DFT-PBEsol gives NbReS2Se2 (P-6m2) a magnetic moment of 0.06 μ_B/atom.

DFT-r2SCAN gives SnGeN2 (Ima2) (-0.75% biaxial strain in the (001) plane) an effective mass of electrons of 0.27 m₀.

DFT-PBEsol gives MgZnS2 (P4/mmm) (on the lattice of MgZnSe2) (remark: doubtful) a density of states N(E) averaged over approximately EF ± 0.2 eV of 0.059 states/eV per atom.

DFT-HSE06 gives a sheet of Bi3SbTe6 (+2.4% biaxial strain in its plane) a theoretical VBM–CBM gap of 1.07 eV.